| crystal | case | method | remark | ΔEB(O 1s) relative to the same atom in the defect-free system [eV] |
|---|---|---|---|---|
| amorphous SiO₂ on an amorphous InGaZnO₄ substrate | O atom (bonded to 2 Ga at 1.81 to 1.82 Å with an angle of 112°; 1.8 Å from the defect's centre; 3.9 Å into the amorphous InGaZnO4 from the interface) at a Ga vacancy with added H (charge +1; spin moment 1 μB; 2.8 Å into the amorphous InGaZnO4 from the interface) in a stack | PBEsol ΔSCF on HSE06 geometries | atoms' shifts narrowly missed their lab check; one small model of the interface; the mean of any spin-split line; includes a wider rearrangement of the stack | -1.11 |